Within DFT (r2SCAN), the Al_Ni substitutional defect at the NiAl(110)/Ru(0001) coincidence-lattice interface (antisite density one per 0.93 nm², 8:15 coincidence cell, 30° rotation, Ru strained by -0.2% and -2.2%) (remark: this method missed its lab check; an idealized interface, with no sites tried inside the Ru; the conductor would break within itself first) is found to have a change in work of separation per antisite atom from the Rice–Wang model, antisite on the NiAl fracture surface, negative for embrittlement of 0.24 eV and a change in the ideal work of separation per unit area, antisite on the NiAl fracture surface of 0.04 J/m2. an Al_Sc substitutional defect at the Σ3 (112)[1-10] symmetric tilt GB in Al3Sc (L1_2) (interface area per antisite atom A = 1.64 nm²) was studied in DFT (r2SCAN) (remark: not checked against measurements; the host has moments that may be an artifact; the cut leaves faces that lie above the crystal's plain ones), where its segregation energy at the free surface minus that at the interface per antisite atom (both negative if bound), for the most stable site on either fracture surface equals -0.91 eV, its work-of-separation change per unit area with the antisite atom at its lowest-energy site on either fracture surface equals -0.09 J/m2 and its free-surface segregation energy of an antisite atom from a substitutional site in bulk Al3Sc to its most stable site on either fracture surface (negative if bound) equals -2.63 eV. Within RPBE, Cu substituting for Al at the (101)[010] symmetric tilt grain boundary in θ-CuAl2 (one antisite atom per 0.92 nm²) (remark: not checked against measurements; a lower structure of the clean boundary exists) is found to have a Rice-Wang Δ(2γ_int) per antisite atom, negative if embrittling, for the as-cleaved site of the antisite atom of 0.37 eV. Al substituting for Ru at the coincidence interface of RuAl(110) with Si-terminated 3C-SiC(111) (antisite areal density 1/1.64 nm⁻², 13:20 coincidence-site supercell, twisted by 16.1°, with 0.8% and -1.3% strain on SiC) was studied in DFT (r2SCAN) (remark: this method missed its lab check; an idealized interface, with no sites tried inside the SiC; the host has moments that may be an artifact), where its change in work of separation per antisite atom from the Rice–Wang model, antisite on the RuAl fracture surface, negative for embrittlement equals -0.70 eV and its change in the ideal work of separation per unit area, antisite on the RuAl fracture surface equals -0.07 J/m2. Within DFT (r2SCAN), Sc substituting for Al at the coincidence interface of Al3Sc(111) with N-terminated TiN(111) (antisite areal density 1/0.87 nm⁻², 1:4 coincidence-site supercell, twisted by 0°, with -3.4% and -3.4% strain on TiN) (remark: this method missed its lab check; an idealized interface, with no sites tried inside the TiN; the conductor would break within itself first) is found to have a change in work of separation per antisite atom from the Rice–Wang model, antisite on the Al3Sc fracture surface, negative for embrittlement of 1.02 eV and a change in the ideal work of separation per unit area, antisite on the Al3Sc fracture surface of 0.19 J/m2. Within DFT-PBEsol, Co substituting for Si at the coincidence interface of B20 CoSi(001) with Ru(0001) (antisite density one per 0.96 nm², 5:15 coincidence cell, 11.6° rotation, Ru strained by 2.5% and -1.4%) (remark: the same calculation in r2SCAN missed its lab check; an idealized interface, with no sites tried inside the Ru; the interface was relaxed in a higher electronic state; the conductor would break within itself first) is found to have a Rice–Wang ΔW_sep per antisite atom, antisite on the Ru fracture surface (negative = embrittling) of 2.20 eV. Within DFT (r2SCAN), Co substituting for Si at the coincidence interface of B20 CoSi(001) with TiN(001) (antisite areal density 1/0.77 nm⁻², 4:9 coincidence-site supercell, twisted by 0°, with -2.4% and -2.4% strain on TiN) (remark: this method missed its lab check; an idealized interface, with no sites tried inside the TiN; the host has moments that may be an artifact; the interface was relaxed in a higher electronic state; may not be fully relaxed) is found to have a change in work of separation per antisite atom from the Rice–Wang model, antisite on the CoSi fracture surface, negative for embrittlement of 0.75 eV and a change in the ideal work of separation per unit area, antisite on the CoSi fracture surface of 0.16 J/m2. substitutional Si on the Mo sublattice at the (211) twin boundary in C11b MoSi2 (interface area per antisite atom A = 0.85 nm²) was studied in DFT (r2SCAN) (remark: not checked against measurements), where its segregation energy at the free surface minus that at the interface per antisite atom (both negative if bound), for the most stable site on either fracture surface equals -2.31 eV, its work-of-separation change per unit area with the antisite atom at its lowest-energy site on either fracture surface equals -0.43 J/m2 and its free-surface segregation energy of an antisite atom from a substitutional site in bulk MoSi2 to its most stable site on either fracture surface (negative if bound) equals -4.96 eV. Si substituting for Co at the coincidence interface of Si-terminated CoSi2(111) with Ru(0001) (antisite density one per 0.86 nm², 7:13 coincidence cell, 5.2° rotation, Ru strained by 2% and 2%) was studied in DFT-PBEsol (remark: the same calculation in r2SCAN missed its lab check; an idealized interface, with no sites tried inside the Ru; the conductor would break within itself first), where its Rice–Wang ΔW_sep per antisite atom, antisite on the Ru fracture surface (negative = embrittling) equals 0.13 eV. Al substituting for Cu at the coincidence interface of Al-terminated θ-CuAl2(001) with two sheets of graphene (antisite areal density 1/(1.08 nm²), 3-to-20 surface-cell match at 15° rotation, graphene strained 3.5% and -0.4% to fit) was studied in r²SCAN+rVV10 (remark: the same calculation in r2SCAN missed its lab check; an idealized interface, with no sites tried inside the graphene), where its change in work of separation per antisite atom from the Rice–Wang model, antisite on the CuAl2 fracture surface, negative for embrittlement equals 0.03 eV and its change in the ideal work of separation per unit area, antisite on the CuAl2 fracture surface equals 0.00 J/m2. Within DFT-PBEsol, Si substituting for W at the coincidence interface of tetragonal WSi2(110) with Si-terminated 3C-SiC(111) (one antisite atom per 0.71 nm², matched at 4:9 surface cells, rotated by 0.2°, SiC strained by -1.7% and -2.5%) (remark: the same calculation in r2SCAN missed its lab check; an idealized interface, with no sites tried inside the SiC) is found to have a change in work of separation per antisite atom from the Rice–Wang model, antisite on the WSi2 fracture surface, negative for embrittlement of -1.75 eV. W substituting for Si at the tetragonal WSi2(110)/Ta-terminated WC-type TaN(0001) coincidence interface (antisite areal density 1/0.71 nm⁻², 4:9 coincidence-site supercell, twisted by 0.2°, with 3.1% and 2.3% strain on TaN) was studied in RPBE (remark: the same calculation in r2SCAN missed its lab check; an idealized interface, with no sites tried inside the TaN; the conductor would break within itself first), where its change in work of separation per antisite atom from the Rice–Wang model, antisite on the WSi2 fracture surface, negative for embrittlement equals -0.31 eV. substitutional Si on Ni sites at the (101) twin boundary of MnP-type NiSi (interface area per antisite atom A = 1.01 nm²) was studied in DFT-PBEsol (remark: not checked against measurements; the fracture surfaces are metastable), where its Rice-Wang Δ(2γ_int) per antisite atom, negative if embrittling, for the as-cleaved site of the antisite atom equals -0.73 eV. the Σ5 (310)[001] symmetric tilt coincidence-site-lattice boundary in CsCl-type NiAl with Ni occupying the Al site (interface area per antisite atom A = 0.78 nm²) was studied in DFT (r2SCAN) (remark: not checked against measurements; the host has moments that may be an artifact), where its segregation energy at the free surface minus that at the interface per antisite atom (both negative if bound), for the most stable site on either fracture surface equals 0.52 eV, its work-of-separation change per unit area with the antisite atom at its lowest-energy site on either fracture surface equals 0.11 J/m2 and its free-surface segregation energy of an antisite atom from a substitutional site in bulk NiAl to its most stable site on either fracture surface (negative if bound) equals -0.09 eV. Within RPBE, substitutional Rh on the Al site at the Σ3 (111)[1-10] symmetric tilt grain boundary of CsCl-type RhAl (interface area per antisite atom A = 0.61 nm²) (remark: not checked against measurements; the fracture surfaces are metastable) is found to have a segregation energy at the free surface minus that at the interface per antisite atom (both negative if bound), for the most stable site on either fracture surface of -0.60 eV. Within RPBE, Ti substituting for Si at the metastable form of the coincidence interface of C54 TiSi2(001) with N-terminated TiN(111) (1.38 nm² per antisite atom, 7:19 coincidence of surface unit cells, 4.2° in-plane rotation, strain in TiN of -3.1% and -3.6%, a-axis shortest and c-axis longest) (remark: the same calculation in r2SCAN missed its lab check; an idealized interface, with no sites tried inside the TiN; the clean interface may be only metastable; the fracture surfaces are metastable; the host has moments that may be an artifact; the conductor would break within itself first) is found to have a change in work of separation per antisite atom from the Rice–Wang model, antisite on the TiSi2 fracture surface, negative for embrittlement of 1.63 eV. Si substituting for Co at the Σ5 (310)[001] symmetric tilt grain boundary in fluorite CoSi2 (one antisite atom per 0.89 nm²) was studied in DFT-PBEsol (remark: not checked against measurements; the fracture surfaces are metastable), where its Rice-Wang Δ(2γ_int) per antisite atom, negative if embrittling, for the as-cleaved site of the antisite atom equals -0.75 eV. Within RPBE, the Σ5 (310)[001] symmetric tilt coincidence-site-lattice boundary in CsCl-type RuAl with Al occupying the Ru site (interface area per antisite atom A = 0.84 nm²) (remark: not checked against measurements) is found to have a segregation energy at the free surface minus that at the interface per antisite atom (both negative if bound), for the most stable site on either fracture surface of -0.97 eV. Cu substituting for Al at the metastable form of the coincidence interface of Al-terminated θ-CuAl2(001) with N-terminated WC-type TaN(0001) (antisite areal density 1/1.08 nm⁻², 3:15 coincidence-site supercell, twisted by 15°, with 0.1% and -3.7% strain on TaN) was studied in RPBE (remark: the same calculation in r2SCAN missed its lab check; an idealized interface, with no sites tried inside the TaN; the clean interface may be only metastable; a lower structure may exist; the fracture surfaces are metastable; a lower, rearranged form isn't counted; the conductor would break within itself first), where its change in work of separation per antisite atom from the Rice–Wang model, antisite on the CuAl2 fracture surface, negative for embrittlement equals 0.07 eV. Within DFT-PBEsol, Mo substituting for Si at the coincidence interface of tetragonal MoSi2(110) with β-Si3N4(0001) (antisite areal density 1/0.53 nm⁻², 3:1 coincidence-site supercell, twisted by 29.9°, with 3.1% and 2.8% strain on Si3N4) (remark: the same calculation in r2SCAN missed its lab check; an idealized interface, with no sites tried inside the Si3N4; the fracture surfaces are metastable; includes a transfer of charge that parted faces wouldn't have) is found to have a change in work of separation per antisite atom from the Rice–Wang model, antisite on the Si3N4 fracture surface, negative for embrittlement of 2.62 eV. Sc substituting for Al at the coincidence interface of Al3Sc(111) with two sheets of graphene (antisite areal density 1/(0.87 nm²), 3-to-16 surface-cell match at 30° rotation, graphene strained 1.8% and 1.8% to fit) was studied in rev-vdW-DF2 (remark: the same calculation in r2SCAN missed its lab check; an idealized interface, with no sites tried inside the graphene), where its change in work of separation per antisite atom from the Rice–Wang model, antisite on the Al3Sc fracture surface, negative for embrittlement equals 0.58 eV.